Relaxed structures from a DFT study of CO adsorbed on bare InAs(110)

They can include metastable forms and reference structures, such as a clean host or a free molecule. Learned potentials proposed many of the starting structures, and made any amorphous part.

A slab (As30CIn30O), relaxed in r2SCAN+rVV10 with the first 24 atoms held:
62
Lattice="12.9027 0 0 0 12.1648 0 0 0 26" pbc="T T F"
As 2.15 1.718 5.001
As 6.451 1.719 5
As 10.752 1.718 5.001
As 2.151 7.801 5
As 6.451 7.801 5
As 10.752 7.801 5
In 0 0.429 5.724
In 4.301 0.43 5.723
In 8.601 0.43 5.723
In 0 6.512 5.723
In 4.301 6.512 5.723
In 8.602 6.512 5.723
In 2.15 3.001 7.326
In 6.451 3 7.326
In 10.753 3.001 7.326
In 2.151 9.083 7.326
In 6.451 9.083 7.326
In 10.752 9.083 7.326
As 0 4.536 7.421
As 4.301 4.535 7.42
As 8.602 4.535 7.42
As 0 10.617 7.421
As 4.301 10.618 7.421
As 8.602 10.618 7.421
In 0 0 9.563
In 4.301 0.01 9.553
In 8.603 0.001 9.563
As 2.148 1.554 9.566
As 6.455 1.554 9.566
As 10.753 1.554 9.567
In 0 6.075 9.567
In 4.301 6.071 9.568
In 8.603 6.074 9.566
As 2.151 7.623 9.559
As 6.452 7.623 9.558
As 10.753 7.627 9.562
As 0.009 4.537 11.716
As 4.302 4.528 11.716
As 8.595 4.537 11.715
As 0.002 10.618 11.705
As 4.302 10.618 11.667
As 8.602 10.619 11.705
In 2.154 2.987 11.817
In 6.45 2.988 11.817
In 10.754 3.012 11.803
In 2.156 9.088 11.782
In 6.448 9.088 11.781
In 10.753 9.089 11.79
In 0 0.429 13.405
In 8.604 0.429 13.405
In -0.001 6.526 13.4
In 4.302 6.517 13.396
In 8.606 6.525 13.399
In 4.302 0.334 13.471
As 2.157 1.698 14.132
As 6.447 1.698 14.132
As 10.754 1.72 14.124
As 2.156 7.816 14.116
As 6.449 7.815 14.115
As 10.753 7.816 14.124
C 4.322 10.92 15.521
O 4.345 10.446 16.539

A slab (As30CIn30O), relaxed in r2SCAN+rVV10 with the first 24 atoms held:
62
Lattice="12.9027 0 0 0 12.1648 0 0 0 26" pbc="T T F"
As 2.15 1.718 5.001
As 6.451 1.719 5
As 10.752 1.718 5.001
As 2.151 7.801 5
As 6.451 7.801 5
As 10.752 7.801 5
In 0 0.429 5.724
In 4.301 0.43 5.723
In 8.601 0.43 5.723
In 0 6.512 5.723
In 4.301 6.512 5.723
In 8.602 6.512 5.723
In 2.15 3.001 7.326
In 6.451 3 7.326
In 10.753 3.001 7.326
In 2.151 9.083 7.326
In 6.451 9.083 7.326
In 10.752 9.083 7.326
As 0 4.536 7.421
As 4.301 4.535 7.42
As 8.602 4.535 7.42
As 0 10.617 7.421
As 4.301 10.618 7.421
As 8.602 10.618 7.421
In 0 0 9.563
In 4.3 0.001 9.563
In 8.602 0.01 9.553
As 2.15 1.554 9.567
As 6.449 1.554 9.566
As 10.755 1.554 9.566
In 0 6.075 9.567
In 4.3 6.074 9.566
In 8.601 6.071 9.568
As 2.15 7.627 9.562
As 6.45 7.622 9.558
As 10.752 7.623 9.559
As 4.308 4.537 11.715
As 8.601 4.528 11.716
As 12.894 4.537 11.716
As 4.301 10.619 11.705
As 8.601 10.618 11.667
As 12.901 10.618 11.705
In 2.149 3.012 11.803
In 6.453 2.988 11.817
In 10.749 2.987 11.817
In 2.15 9.089 11.79
In 6.455 9.088 11.78
In 10.747 9.088 11.782
In 0 0.429 13.405
In 4.298 0.429 13.405
In 0.001 6.526 13.399
In 4.298 6.525 13.399
In 8.601 6.517 13.396
In 8.601 0.334 13.471
As 2.149 1.72 14.124
As 6.455 1.698 14.131
As 10.746 1.698 14.132
As 2.15 7.816 14.124
As 6.455 7.816 14.115
As 10.747 7.815 14.116
C 8.591 10.919 15.52
O 8.582 10.444 16.538
